DFT results

## Rh<sub>3</sub>TlB [Pm-3m]
DFT (PBE) results
net magnetization: 0.00 Bohr magnetons per atom

## BaZrN2 [P4/nmm]
r2SCAN meta-GGA results
ρ: 5.83 g/cm3
energy relative to competing phases: -136 meV atom⁻¹
E<sub>coh</sub>: 5.86 eV/atom

## B2 FeRh [Pm-3m]
r²SCAN+rVV10 results
formation enthalpy: -0.22 eV/atom

## NV⁻ in diamond at (−1.5, +1.5, 0)% strain, 3.55% ¹³C
r²SCAN hyperfine tensors results
nuclear memory count per defect centre: 1.42